DFT results

1. YbIn2O4 (space group C2/m, no. 12), shear strain of +1.5% between the [0001] and [1-100] directions: r2SCAN meta-GGA (remark: 4f levels left out) directional harmonic mean hole mass ⟨1/m_h*⟩⁻¹ 1.677 m₀, strain energy E_s 0.348 meV atom⁻¹, shear component of the stress tensor 0.509 GPa
2. cubic calcium fluoride: r2SCAN meta-GGA directional harmonic mean hole mass ⟨1/m_h*⟩⁻¹ 2.002 m₀
3. Cd3Be2Se5 (space group Imm2, no. 44): GGA-PBEsol directional harmonic mean hole mass ⟨1/m_h*⟩⁻¹ 0.281 m₀
4. CsRb3Pd2H8 (space group P-4, no. 81), at a pressure of 2 GPa: HSE06 hybrid DFT (remark: doubtful) directional harmonic mean hole mass ⟨1/m_h*⟩⁻¹ 8.622 m₀
5. SiC (space group P3m1), +1% biaxial strain in the (11-20) plane: revTPSS directional harmonic mean hole mass ⟨1/m_h*⟩⁻¹ 0.623 m₀; vs measured: unstrained SiC (6H, P63mc): hole mass 1 m_e
6. SnPtS4 (space group P3m1, no. 156), (0001) plane strained biaxially by -2%: r²SCAN+rVV10 directional harmonic mean hole mass ⟨1/m_h*⟩⁻¹ 1.535 m₀, strain energy E_s 10.97 meV atom⁻¹, average of the two in-plane principal stresses (tension taken as positive) -4.180 GPa
7. YbOCl (space group R-3m), -3% uniaxial strain along [11-20], other dimensions held: r²SCAN+D3(BJ) (remark: 4f levels left out) directional harmonic mean hole mass ⟨1/m_h*⟩⁻¹ 1.722 m₀, strain energy E_s 8.514 meV atom⁻¹, applied uniaxial stress (σ > 0 for tension) -4.964 GPa
8. CuFeBr2I2 (space group P1, no. 1), (010) plane strained biaxially by +1%: r²SCAN+rVV10 (remark: doubtful: it relaxed to a cell whose proportions differ from the given one's by over 8%) directional harmonic mean hole mass ⟨1/m_h*⟩⁻¹ 1.484 m₀, maximum spin magnetic moment on a single atom 3.717 Bohr magnetons, strain energy E_s 0.538 meV atom⁻¹, average of the two in-plane principal stresses (tension taken as positive) 0.273 GPa
9. C7H3ClN2O2 (space group P-1, no. 2), (001) plane strained biaxially by +2.25%: r²SCAN+rVV10 directional harmonic mean hole mass ⟨1/m_h*⟩⁻¹ 3.084 m₀, strain energy E_s 0.608 meV atom⁻¹, average of the two in-plane principal stresses (tension taken as positive) 0.309 GPa
10. ZrFe2Ge (space group Fm-3m, no. 225): r²SCAN+SOC directional harmonic mean hole mass ⟨1/m_h*⟩⁻¹ 0.361 m₀
11. Si2ZrGeO8 (space group I-42m, no. 121): GGA-PBEsol (remark: doubtful) directional harmonic mean hole mass ⟨1/m_h*⟩⁻¹ 1.580 m₀
12. alpha-Al4SiC4, at a pressure of 3 GPa: r2SCAN meta-GGA directional harmonic mean hole mass ⟨1/m_h*⟩⁻¹ 1.088 m₀
13. Ca3MgO12 (space group C2, no. 5): GGA-PBEsol directional harmonic mean hole mass ⟨1/m_h*⟩⁻¹ 2.263 m₀, optical transition energy (median) 9.700 eV
14. K4InBrCl4 (space group Cm, no. 8), (001) plane strained biaxially by +2.4%: GGA-PBEsol directional harmonic mean hole mass ⟨1/m_h*⟩⁻¹ 1.004 m₀, strain energy E_s 3.028 meV atom⁻¹, average of the two in-plane principal stresses (tension taken as positive) 0.768 GPa
15. thiourea (CH4N2S) (space group Pnma, no. 62), +2.4% axial strain along [001] at fixed cross-section: r2SCAN meta-GGA directional harmonic mean hole mass ⟨1/m_h*⟩⁻¹ 1.635 m₀
16. Mg2AgCl5 (space group Cmcm, no. 63): r2SCAN meta-GGA (remark: doubtful) directional harmonic mean hole mass ⟨1/m_h*⟩⁻¹ 7.787 m₀
17. Sr3Al3Si2SbO14 (space group P321, no. 150): r2SCAN meta-GGA (remark: doubtful) directional harmonic mean hole mass ⟨1/m_h*⟩⁻¹ 5.014 m₀
18. Ca2CdO3 (space group P-3m1, no. 164), lattice fixed to that of Ca2MgO3: GGA-PBEsol directional harmonic mean hole mass ⟨1/m_h*⟩⁻¹ 0.747 m₀, G_VRH 80.00 GPa, E_VRH 210.1 GPa, elastic stiffness coefficient c11 299.6 GPa, elastic stiffness coefficient c12 130.1 GPa
19. Mg2Zn2SSe2Te (space group Amm2, no. 38): GGA-PBEsol directional harmonic mean hole mass ⟨1/m_h*⟩⁻¹ 0.309 m₀, optical transition energy (median) 5.320 eV
20. Na2SnMoN4 (space group I-4): GGA-PBEsol (remark: doubtful) directional harmonic mean hole mass ⟨1/m_h*⟩⁻¹ 1.964 m₀
21. NaNbO3 (space group Pm-3m), at 8 GPa: GGA-PBEsol (remark: doubtful) directional harmonic mean hole mass ⟨1/m_h*⟩⁻¹ 1.547 m₀
22. Sn3GeO8 (space group Pmmm, no. 47): mBJ directional harmonic mean hole mass ⟨1/m_h*⟩⁻¹ 1.996 m₀
23. Al5PAs3Sb (space group C2, no. 5), ordered C2 structure with 50% unlike-atom pairs: r2SCAN meta-GGA directional harmonic mean hole mass ⟨1/m_h*⟩⁻¹ 0.285 m₀, energy difference ΔE with respect to the Imm2 arrangement having 20% dissimilar-atom pairs -2.553 meV atom⁻¹
24. YSc3In2N6 (space group Amm2, no. 38): r2SCAN meta-GGA (remark: doubtful: two programs disagree under PBEsol) directional harmonic mean hole mass ⟨1/m_h*⟩⁻¹ 0.743 m₀